Simulation summary

* H₂O₂ adsorption complex on clean Cu(100), intact molecule, surface coverage 0.99 nm^-2: r2SCAN+rVV10 (remark: at best metastable, as a reacted form is lower in r2SCAN+rVV10) shortest bond from adsorbate O to surface Cu 2.19 Å, largest change in O-O bond length on adsorption 0.056 Å, largest Δr(O–H) upon adsorption 0.010 Å